DFT results

| Crystal | Space group | Case | Method | Remark | Result |
|---|---|---|---|---|---|
| Ir(CH$_{2}$CHCH$_{2}$)* dissociation to Ir(CH$_{2}$CCH$_{2}$)* + H* on N/Ir(111) with 5.8 N atoms/nm² | - | cell cross-section 1.03 nm^2 | optB88-vdW//rev-vdW-DF2 | this method puts whole depositions too far uphill | reaction energy for separately adsorbed reactants and products 1.11 eV |
| alpha-Al2O3 | R-3c | F on O's site next to La on Al's site, charge +1, atom: F with 3 Al at 1.92 to 2.17 Å and 1 La at 2.57 Å, part of the defect | DFT-r2SCAN | - | ground-state Bader charge of F -0.92 e |
| GeTe | R3m | polar rhombohedral structure, in shear on (11-20) along [-1101], other stresses relaxed | DFT-r2SCAN | - | shear component of the Cauchy stress at an imposed shear strain of 1.4% 0.52 GPa; shear component of the Cauchy stress at an imposed shear strain of 3.5% 1.26 GPa; shear component of the Cauchy stress at an imposed shear strain of 5.2% 1.77 GPa |
| In-Ga-O in the amorphous phase (In:Ga at. ratio 1:2) | - | O atom (bonded to 1 In and 2 Ga; 3.09 Å from the defect) at interstitial H (charge -1; as a hydroxyl; nearest metals Ga at 2.4 Å, Ga at 2.5 Å, Ga at 2.8 Å, In at 2.9 Å and In at 3.2 Å) | DFT-r2SCAN | such values missed their lab check; a learned potential made the glass; metals trap two of the electrons, and in HSE06 such forms are almost never as stable as charge +1; includes a lasting rearrangement of the glass | ¹⁷O quadrupole coupling C_Q (eQV_zz/h) 5.24 MHz; EFG asymmetry parameter η 0.60 |
| 2H-WSe$_{2}$ | - | N$_{Se}$–V$_{Se}$ pair, 2H polytype, at the measured lattice, charge 0, C1 but nearly C3v symmetry | DFT-HSE06 | - | mean N–W distance (defect N to 3 W neighbours) 1.942 angstrom |
| hexagonal La$_{2}$O$_{3}$(0001) hydroxylated to 10.0 OH groups/nm² | - | surface O atom (bonded to 2 La, and to C of the adsorbate; accepting an H bond from O; level with the adsorbate-free surface's top heavy atom) beside intact adsorbed hexafluoroacetylacetone (enol), coverage = 0.83/nm2 | r2SCAN on r2SCAN+rVV10 geometries | one of several forms of this termination; the surface is metastable, as it has a lower form; a bond of the surface opens; a little less sure, as it converged slowly | Q$_{Bader}$ of O (final state, incl. core-hole charge) -0.76 e |
| wurtzite AlN | P63mc | Mg on Al's site next to a vacancy of Al, net spin 3 μB at charge -1 and 2 μB at charge -2 | DD-r2SCAN | the spin is unsure; the pair isn't bound at some charges; such values missed their lab check | relaxation energy in charge state -1, from the equilibrium geometry of charge state -2 0.69 eV; Huang-Rhys parameter for charge state -1, from the relaxed geometry of charge state -2 10; effective vibrational quantum ħΩ at charge -1 along the generalized coordinate Q between charge states -1 and -2 58 meV; relaxation energy in charge state -2, from the equilibrium geometry of charge state -1 0.74 eV; Huang-Rhys parameter for charge state -2, from the relaxed geometry of charge state -1 11; effective vibrational quantum ħΩ at charge -2 along the generalized coordinate Q between charge states -1 and -2 61 meV |
| amorphous SiO$_{2}$ with a surface OH density of 4.1 nm⁻² | - | band of the symmetric C-H stretch of CH3 bonded to Si (2 modes per cell) at the reacting site after the step O-H* + SiMe3(OMe) → O-SiMe2(OMe)* + CH4, supercell cross-section 1.5 nm² | r2SCAN+rVV10 | such values missed their lab check in r2SCAN+rVV10; one small patch, and a learned potential made the glass; the product may have lower forms | intensity-weighted band centre (harmonic) 3027 cm⁻¹; anharmonic vibrational frequency in the Morse approximation 2901 cm⁻¹; harmonic frequency ω of the deuterated analog (D for H) 2176 cm⁻¹ |
| GaAlSb$_{2}$ | P$\bar{4}$m2 | C$_{Ga}$, alloy with an ordered atomic arrangement | DD-RSH-CAM | - | nearest-neighbour distance d$_{NN}$ of C (neighbour: Sb), charge +1 2.28 angstrom; off-center displacement of C (charge state +1) 0.02 angstrom; nearest-neighbour distance d$_{NN}$ of C (neighbour: Sb), charge -1 2.34 angstrom; off-center displacement of C (charge state -1) 0.02 angstrom |
| monoclinic HfO$_{2}$ | P2$_{1}$/c | Nb$_{Hf}$–O$_{i}$ pair, charge -2, spin 1/2, about C1 symmetry, nucleus: Hf with 8 O at 2.07 to 2.53 Å, 3.37 Å from the atom with the most spin | PBEsol on HSE06 geometries | hardly checked against measurements for such a metal; the isotropic part lacks core polarization | A$_{iso}$(¹⁷⁷Hf) 27.1 MHz; ¹⁷⁷Hf anisotropic hyperfine parameter b (A∥ = a + 2b) -0.42 MHz |
| amorphous InGaZnO$_{4}$ with a surface OH density of 6.9 nm⁻² | - | band of the O-H stretch of hydrogen-bonded OH bonded to two Zn (one mode per cell) at the reacting site after the step O-SiH3* + H2O → O-SiH2(OH)* + H2 (earlier: SiH3(NiPr2) binds at O-H and loses NiPr2 as HNiPr2), supercell cross-section 1.2 nm² | rev-vdW-DF2 | one small patch, and a learned potential made the glass; the product may have lower forms | average length of the stretching bonds 0.983 angstrom |
| Hf$_{0.5}$Zr$_{0.5}$O$_{2}$ in the polar orthorhombic (Pca2₁) phase with anion-site N (3.12%) and compensating vacancies on 1.56% of the O sites | - | coherently strained (111) film, +2% biaxial, disorder represented by one Hf$_{16}$Zr$_{16}$O$_{61}$N$_{2}$ quasirandom cell, single ferroelectric domain, 1-axis long, 3-axis parallel to the fluorite-referenced polarization | DFT (LDA) | not checked against measurements | e33 piezoelectric coefficient -1.16 C m⁻²; e31 piezoelectric coefficient -1.53 C m⁻²; e32 piezoelectric coefficient -1.47 C m⁻²; e15 piezoelectric coefficient -0.24 C m⁻²; e24 piezoelectric coefficient 0.71 C m⁻² |
| cleavage of the Si–Ge bond by aqueous NH$_{2}$O⁻ in the SiH(GeH$_{3}$)(OH)-GeH$_{3}$ cluster model of SiGe | - | 3 additional explicit H₂O, etchant at 1 mol L⁻¹, alternative pathway (associative) rather than the lowest found | PBE0-D3(BJ)/SMD//B3LYP-D4 | this method missed its lab check; ωB97M-V's barriers for Ge and SiGe are far above those from measured etch rates | Gibbs free energy of activation ΔG‡ at 25 °C for the greatest climb from the reactants or any previously reached minimum 51.9 kJ mol⁻¹ |
| Ga-Zn-O in the amorphous phase (Ga:Zn at. ratio 1:2) | - | O atom (bonded to 1 Ga and 2 Zn; 2.50 Å from the defect) at an O vacancy (charge 0; the missing O was bonded to 2 Ga and 1 Zn; nearest metals Zn at 1.5 Å, Ga at 1.9 Å, Ga at 2.4 Å, Ga at 2.9 Å and Zn at 3.2 Å) | LAK on r2SCAN geometries | such values missed their lab check; a learned potential made the glass; includes a lasting rearrangement of the glass | ¹⁷O quadrupole coupling C_Q (eQV_zz/h) 4.22 MHz |
| amorphous oxide with a metal composition of In:Ga:Zn = 3:1:2 | - | O atom (bonded to 2 In, 1 Ga and 1 Zn; 3.41 Å from the defect) at two interstitial H from a split H2 (charge 0; as one H on metal and a hydroxyl; the metals nearest to either H are Zn at 1.6 Å, Zn at 1.9 Å, Ga at 2.3 Å, Zn at 2.5 Å and In at 2.7 Å) | HSE06 on r2SCAN geometries | such values missed their lab check; a learned potential made the glass; includes a lasting rearrangement of the glass | ¹⁷O quadrupole coupling C_Q (eQV_zz/h) 3.36 MHz |
| reaction AlH3(N(CH3)3)* → AlH2(N(CH3)3)* + H* on Al-terminated RuAl(100) precovered with 3.1 (Cp) per nm² | - | cell cross-section 1.61 nm^2 | harmonic transition-state theory on rev-vdW-DF2 | this method missed its lab check on clean surfaces' barriers; may be too fast, as any rise to the separated fragments isn't counted | log₁₀ of the forward rate constant k$_{f}$ (s⁻¹) at 200 °C 1.8; log₁₀ of the forward rate constant k$_{f}$ (s⁻¹) at 300 °C 3.9; log₁₀ of the forward rate constant k$_{f}$ (s⁻¹) at 400 °C 5.4; log10 of the unblocked reaction probability per gas-surface encounter at 300 °C (no blocking by the layer) -5.0 |